When PbZnCu2S4 (space group I-42m) is calculated with r2SCAN meta-GGA, the E_form is -0.49 eV per atom.

We ran MACE-MPA-0 (machine-learned potential) on SrNiGeZn2 (space group Cmcm) and found that its K_0 is 58 GPa.

We ran r2SCAN+rVV10 on Sc2ZnO (space group R3m) and found that its E_form is -1.67 eV per atom.

When Ni2NbSi2 (space group I4/mmm) is calculated with r2SCAN meta-GGA, the basal-plane resistivity due to electron-phonon scattering at 300 K is 32.86 μΩ cm, the c-axis resistivity due to electron-phonon scattering at 300 K is 20.84 μΩ cm, the λ is 0.297 and the electron mean free path (EMFP) at 300 K is 5.652 nm.

We ran PET-OMAD-S (machine-learned potential) on Mg2Ge2AsP3 (space group C2) and found that its K_0 is 63 GPa.

We ran AM05 on Ni4MnCu3 (space group Fmm2) and found that its net magnetization is 0.63 μB/atom.

We ran HSE06 hybrid DFT on ZnHg2Cd2S5 (space group R3m) ((0001)-plane biaxial strain: +1.5%, cell clamped out of plane) and found that its mean nearest-neighbour distance is 2.514 Å, its shortest S nearest-neighbour distance is 2.355 Å and its longest S–X distance (X = first-shell neighbor) is 2.570 Å.

When BaMnGa2Ge (space group P4/mmm) is calculated with MACE-MPA-0 (machine-learned potential), the frequency of the lowest Γ-point optical mode (negative values denote imaginary frequencies) is 53.40 1/cm.

When Sc2N (space group R-3m) is calculated with HSE06 hybrid DFT, the density of states within about 0.2 eV of the Fermi energy is 0.569 states/eV per atom, the average Fermi velocity is 3.622 10⁵ m/s, the Voigt–Reuss–Hill shear modulus is 60.04 GPa, the aggregate Young's modulus Y (VRH) is 152.1 GPa, the elastic stiffness coefficient c11 is 261.8 GPa and the elastic stiffness coefficient c12 is 69.26 GPa.

We ran HSE06 hybrid DFT on AgP2 (space group P21/c) (+1% biaxial strain in the (100) plane) and found that its calculated E_g (direct) is 1.404 eV.

When LiK2Sb (space group F-43m) is calculated with DFT (PBEsol) (remark: doubtful: the cell is unstable against strain in DFT), the longitudinal sound speed in the polycrystalline material is 3.019 km s⁻¹, the S-wave velocity of the polycrystalline material is 1.301 km s⁻¹ and the elastic Debye temperature θ_D is 141.5 K.

When GaAgRhMg (space group F-43m) is calculated with optB88-vdW, the frequency of the lowest Γ-point optical mode (negative values denote imaginary frequencies) is 107.3 1/cm.